1. Ir$_{5}$Nb$_{2}$Rh in No. 55: r2SCAN permittivity at 633 nm (ε1) 20, permittivity at 633 nm (ε2) 46
2. Ag$_{2}$Br$_{4}$Mg in No. 121: r2SCAN+rVV10 hole mass (in the ab plane) 2.0 m_e, hole mass (along c) 2.7 m_e